Simulation summary

r²SCAN gives Sr$_{2}$Mn$_{3}$O$_{8}$ in R$\bar{3}$m (remark: the magnetic order is undecided) a maximum local moment m$_{max}$ of 2.56 μ_B, a magnetisation μ$_{0M}$ of 0.00 T and a magnetic energy difference ΔE = E$_{other}$ − E$_{FM}$ (lowest-energy other order) of 0.0 meV per magnetic atom.

HSE gives NiMnF$_{6}$ in R$\bar{3}$ a magnetic moment of 0.62 μB per atom. Measurements on NiMnF6 (R-3) find a saturation moment per atom of 0.569 μB (LiSbF6 type, 4.2 K, magnetization vs 1/H).

r²SCAN gives petedunnite (CaZnSi$_{2}$O$_{6}$) in C2/c a formation energy of -2.87 eV atom⁻¹.

r²SCAN gives Tb$_{11}$Ni$_{4}$In$_{9}$ in Cmmm (remark: 4f moments left out) a magnetic moment of 0.00 μB per atom.

r2SCAN+rVV10 gives CuGe$_{3}$S$_{8}$F$_{48}$ in C2/m (remark: the magnetic order is undecided) a maximum local moment m$_{max}$ of 0.52 μ_B, a magnetisation μ$_{0M}$ of 0.01 T and a magnetic energy difference ΔE = E$_{other}$ − E$_{FM}$ (lowest-energy other order) of 0.0 meV per magnetic atom.

DD-r2SCANH with spin-orbit coupling gives Cd$_{3}$BeTe$_{4}$ in I$\bar{4}$2m a calculated band-gap energy of 2.09 eV.

r2SCAN+rVV10 predicts that the (012) surface plane of ordered Sb$_{2}$Se$_{2.25}$S$_{0.75}$ in P$\bar{1}$ has a γ$_{surf}$ of 0.28 J/m^2.

HSE predicts that Cu$_{2}$HgSnTeS$_{3}$ in Cm has a calculated band-gap energy of 0.52 eV.